At the G₀W₀@r2SCAN level, WTe₂I (Pmmn, No. 59) shows a reduction in band dispersion at E_F by G₀W₀ corrections to r²SCAN of -3 %, a width of the occupied bands in r²SCAN-based single-shot GW of 6.23 eV and a quasiparticle renormalization factor Z at E_F from G₀W₀ on top of r²SCAN of 0.69.